First-principles data

half-Heusler NbFeSb, neutral niobium monovacancy, cell size N_atoms = 24 by r2SCAN → total spin magnetic moment of the cell 5 μ_B, largest atomic spin magnetic moment 1.940 μ_B
rhombohedral Hf₄N₃ (R3m), zirconium substituting for hafnium (site 2 of 4), dopant: Zr, 6.25% by r2SCAN (remark: doubtful) → density of states within about 0.4 eV of the Fermi energy 0.392 states/eV per atom
monoclinic Y₂GeSiO₇ (Cm), neutral yttrium monovacancy, cell size N_atoms = 33 by PBE → average outward displacement of the defect's nearest neighbors 0.393 angstrom, maximum change in position of a host atom 0.737 angstrom
orthorhombic HfNbV₂O₈ (Pmmm) by PBE+U (remark: doubtful: it includes the strain energy of another functional's geometry) → alloy formation enthalpy from the Pmmm parent compounds HfV₃O₈ and HfNb₃O₈ -99.97 meV atom⁻¹